An N atom (in C3H10N, which has no bond to the surface; bonded to 2 H and 2 C; donating 2 H bonds to O) of reacted HNEtMe (turned into C3H10N (with H from the slab, with no bond to the surface)) on α-cristobalite SiO₂(101) surface with 4.9 single silanol groups per nm² (θ = 0.61 nm⁻²) was studied in r2SCAN ΔSCF on r2SCAN+rVV10 geometries (remark: not checked against measurements; other products may be lower), where its core-level N 1s binding-energy shift (relative to N bonded to H and 2 C in gaseous HNEtMe) equals 2.20 eV, its initial-state part of the N 1s shift (relative to N bonded to H and 2 C in gaseous HNEtMe) equals 3.13 eV and its final-state (screening) part of the N 1s shift (relative to N bonded to H and 2 C in gaseous HNEtMe) equals -0.93 eV.